r2SCAN+rVV10 gives a single Co adatom on β-Si3N4(0001) with 6.0 Si-H and 6.0 NH per nm² (allowing chemical reaction with the surface) (remark: this method missed its lab check; it reacts with the surface, and a lower structure may well be missing) a single-atom adsorption strength relative to the gas-phase atom (higher = more strongly bound) of 1.78 eV.
rev-vdW-DF2 predicts that a single Pt adatom on hydroxylated monoclinic HfO2(-111), with 2.3 terminal OH and 2.3 bridging OH per nm² (no reaction with the surface) (remark: the same calculation in r2SCAN+rVV10 missed its lab check; the program warned about an electronic state) has a single-atom adsorption strength relative to the gas-phase atom (higher = more strongly bound) of 3.75 eV.
HSE06+D3(BJ)//r2SCAN+rVV10 gives a single Ni adatom on clean Si(100)-p(2×2) with buckled dimers (no reaction with the surface) (remark: the same calculation in r2SCAN+rVV10 missed its lab check; may include a change of the surface itself; an atom lies within the surface) a single-atom adsorption strength relative to the gas-phase atom (higher = more strongly bound) of 4.15 eV.
PBEsol predicts that a single Mg adatom on bare C54-TiSi2(001) (unreacted with the surface) (remark: the same calculation in r2SCAN+rVV10 missed its lab check; rests on an intact structure that is metastable against reacting with the surface; the thin slab distorts; the surface is metastable, as it has a lower form) has a single-atom adsorption strength relative to the gas-phase atom (higher = more strongly bound) of 1.18 eV.